We ran PBEsol ΔSCF on r2SCAN+rVV10 geometries on a surface O atom (bonded to 2 Si, and to Zr of the adsorbate; 0.6 Å below the adsorbate-free surface's top heavy atom) beside intact adsorbed Zr(NEtMe)4 on dried a-SiO2 with strained, exposed Si atoms and 1.4 free OH groups per nm² (adsorption density 0.69 nm⁻²) (remark: its lab check passed, but had no case like this; one small patch, and a learned potential made the glass; the surface is metastable, as it has a lower form; at best metastable, as a reacted form is lower) and found that its O 1s BE (vs. E_vac of the adsorbate-free surface, one-point calibration to experiment) is 537.02 eV and its O 1s relative binding energy (substrate line set to zero) is -1.15 eV.
When a surface O atom (bonded to Hf, and to W of the adsorbate; accepting an H bond from O; level with the adsorbate-free surface's top heavy atom) beside the adsorbed product of the step O-H* + W(NtBu)2(NMe2)2 → O-W(NtBu)2(NMe2)* + HNMe2 on hydroxylated monoclinic HfO2(-111), with 2.3 terminal OH and 2.3 bridging OH per nm² (coverage 0.76 per nm²) is calculated with r2SCAN ΔSCF on r2SCAN+rVV10 geometries (remark: its lab check passed, but had no case like this; the product may have lower forms), the O 1s BE (vs. E_vac of the adsorbate-free surface, one-point calibration to experiment) is 535.32 eV, the O 1s relative binding energy (substrate line set to zero) is 0.11 eV, the initial-state contribution to the O 1s core-level shift relative to the substrate peak is 0.30 eV and the final-state contribution to the O 1s core-level shift relative to the substrate peak is -0.19 eV.